1. InSnI₃ (space group #12), (001) surface plane, 11.6-Å-thick slab: HISS+SOC CBM depth below vacuum 3.7 eV
2. FeRu2Sn3 (space group Imma): MS-B86bl (remark: doubtful: it includes the strain energy of another functional's geometry) formation energy per atom -0.2 eV/atom